Simulation summary

[rev-vdW-DF2] p(2×2)-O on Ru(0001) at a quarter monolayer in hcp hollows, band of the C-H stretch of CH3 bonded to N (the 3rd highest in wavenumber of 3 such; one mode per cell) at the reacting site after the step Ti(NMe2)4 → Ti(NMe2)3* + NMe2*, slab model with a cell area of 1.0 nm² (remark: not checked against measurements; the product may have lower forms): infrared intensity I_⊥ (per cell, field perpendicular to the surface plane) = 35 km/mol